DFT results

| Compound | Space group | Case | Functional | Surface energy per unit area [J m-2] | observed |
|---|---|---|---|---|---|
| moganite (SiO2) | C2/c | (001) face, film 10.3 angstroms in thickness | SevenNet-0+D3(BJ) (machine-learned potential) | 2.2 | SiO2 (amorphous): mean surface energy 0.259 J/m² (296 K, surface in air, HF solution calorimetry) |